formula & space group & system & theory & remark & E_ads per F atom (vs. ½ F2, negative = exothermic, ZPE excluded) [eV] \\
\hline
hexagonal TaN & P-6m2, no. 187 & self-supporting film (orientation (0001), thickness 0.72 nm), 5 atomic layers, both faces Ta-terminated, with 6.7 F atoms/nm² adsorbed in an ordered layer on the top face & RPBE on rescaled r2SCAN geometries & not checked against measurements & -4.52 \\